Simulation summary

Crystal & Space group & Theory & Computed VBM–CBM gap [eV] \\
\hline
orthorhombic Sr3GeS4 & #25 & HSE & 1.8 \\
trigonal RbGeVI6 & #149 & r2SCAN+U+rVV10 & 0.5 \\
rhombohedral lutetium trihydroxide (Lu(OH)3) & #148 & HSE & 6.6 \\
cubic BaCuSi & #198 & r²SCAN & 0.0 \\